Simulation summary

Formula, Symmetry, Theory, Largest atomic moment [μB], Magnetisation [T], Size of the spin polarisation at Fermi level [%], Lead of parallel spins over the best other order [meV per magnetic atom]
Ba₂N₂Te, C2/m, r2SCAN+D3, 0.06, 0.03, 45, 15